With DFT-HSE06, we obtain for a C dangling bond (backed by three Si) with added S near the interface of SiO2 on the polar faces of 4H-SiC (0.9 Å into the 4H-SiC from interface 2, the C face, (000-1), of 4H-SiC against SiO2) (remark: one site in one model; its depth differs with its charge; this method missed its lab check) an isotropic S-33 hyperfine coupling of the atom with the most spin (charge state 0) of 19.7 MHz.